r²SCAN run on YPd2Au6 (C2/m) finished: elastic constant C11 = 170 GPa, elastic constant C12 = 134 GPa, elastic constant C13 = 124 GPa, elastic constant C22 = 172 GPa, elastic constant C23 = 119 GPa, elastic constant C33 = 169 GPa